Calculated properties

Formula, Symmetry, System, Method, Remark, Result
VRh, Cmmm, "(100) surface, 17.3 Å film", vdW-DF, -, work function Φ 4.2 eV
Cu3GeMg2, No. 166, "Al_Ge center, on 1 of 4 sublattice sites", r2SCAN, -, ΔE_sub -0.5 eV
silver indium telluride, No. 122, "Hf_In center, on 1 of 8 sublattice sites", PBEsol, -, ΔE_sub 0.4 eV
Ag8Y, No. 139, -, optB86b-vdW, -, N(E) within ~0.2 eV of EF 0.429 states/eV per atom
AlHfPt, No. 189, -, HSE06, -, calculated band-gap energy 0.0 eV
WPt6Ni, P4/mmm, -, HSE06, -, N(E) within ~0.4 eV of EF 0.454 states/eV per atom; electron spin polarization in an energy window around EF -17.05 %; maximum spin magnetic moment on a single atom 1.025 Bohr magnetons
In2TaTi3, No. 123, "(110) facet, slab thickness = 7.0 Å", WC, -, N(E) within ~0.2 eV of EF 1.376 states/eV per atom
CaRh2Y, No. 123, "(110) facet, slab thickness = 4.8 Å", HSE06, doubtful: it includes the strain energy of another functional's geometry, specific surface energy 1.1 J/m^2
CdCl4CuH8O4, No. 2, -, HSE06, -, calculated energy of the lowest unoccupied state relative to the highest occupied state 3.312 eV; maximum spin magnetic moment on a single atom 0.712 Bohr magnetons
CdZnGeO4, I212121, "Sn substituting for Ge, 1 in 4", PBEsol, -, ΔE_sub 1.0 eV
AsAuSr, No. 194, "S_As center, on 1 of 8 sublattice sites", PET-OMat-S (machine-learned potential), -, ΔE_sub -0.2 eV
Ag4Ge2HgS7, No. 9, "Bi_S center (site 2 of 7), on 1 of 14 sublattice sites", LDA, doubtful, total spin moment per cell 0.204 Bohr magnetons; maximum spin magnetic moment on a single atom 0.098 Bohr magnetons
PdNi3, C2/m, "(010) surface, 6.4 Å film", HSE06, "doubtful: the cells may be in different spin or electronic states, so their differences needn't come from the stated change", total magnetic moment per atom 0.8 μB per atom
AlCo2Mo, No. 225, "(110) facet, slab thickness = 8.2 Å", EAM (force field), -, specific surface energy 1.6 J/m^2
AlNiP, No. 216, "(110) facet, slab thickness = 15.4 Å", r2SCAN, -, average distance from each atom to its closest neighbor 2.317 Å; film thickness (nucleus to nucleus) 13.63 Å; minimum distance between any two atoms 2.252 Å
magnesium metavanadate, No. 15, "In_Mg center, on 1 of 4 sublattice sites", rMS-RPBEl, -, total spin moment per cell 1 Bohr magnetons; maximum spin magnetic moment on a single atom 0.256 Bohr magnetons
Co2Fe2NbZr, No. 44, -, PET-OMat-S (machine-learned potential), -, "speed of sound (shear waves, polycrystal) 2.827 km s⁻¹; elastic-constant Debye temperature TD 394.7 K"
Ag2InO4Sc, No. 164, "(10-10) facet, slab thickness = 14.0 Å", BLYP, doubtful: it includes the strain energy of another functional's geometry, specific surface energy 0.5 J/m^2
LaYTa2O8, C2, -, r2SCAN, -, "speed of sound (shear waves, polycrystal) 2.998 km s⁻¹; elastic-constant Debye temperature TD 423.5 K"
AsFr3, No. 194, -, PET-MAD-S 1.6 (machine-learned potential), -, single-crystal elastic constant C11 9.49 GPa; single-crystal elastic constant C12 26.72 GPa; single-crystal elastic constant C13 7.26 GPa; single-crystal elastic constant C33 38.92 GPa; single-crystal elastic constant C44 3.73 GPa
GaMgN3Sn, No. 9, "neutral V_Ga center, supercell of 36 atoms", PBEsol, -, total spin moment per cell 3 Bohr magnetons; maximum spin magnetic moment on a single atom 0.624 Bohr magnetons
GaInS2Se, No. 8, "Br_S center (next to 1 Ga and 2 In), on 1 of 12 sublattice sites", HSE06, -, calculated widest band gap in the vicinity of the Fermi level 1.071 eV; calculated energy of the lowest unoccupied state relative to the highest occupied state 0.000 eV
Ag2CdGeSe3Te, No. 8, "(010) facet, slab thickness = 16.8 Å", LDA, doubtful: it includes the strain energy of another functional's geometry, specific surface energy 0.5 J/m^2
Al4Ir5W, No. 123, "(110) facet, slab thickness = 6.2 Å", r2SCAN, -, specific surface energy 2.5 J/m^2